Crystal; Symmetry; System; Functional; Result
Al4In2YNd; No. 123; -; r2SCAN; net magnetic moment μ 0.4 μB per atom
Al6Ga2N4Sb3As; No. 8; -; r2SCAN; "shortest Sb–neighbor distance in the first coordination shell 2.701 angstrom; distance from antimony to the furthest atom in its first coordination sphere 2.999 angstrom"
MnCoAl; I4mm; on the lattice of MnCoGa; HSE06; "DOS within ~0.2 eV of E_F 0.226 states/eV per atom; spin polarization near the Fermi level 12.31 %; largest local magnetic moment (spin contribution) 3.948 μ_B"
Hg2Mn2MgTe5; No. 8; spins ferromagnetic; AM05; largest local magnetic moment (spin contribution) 4.639 μ_B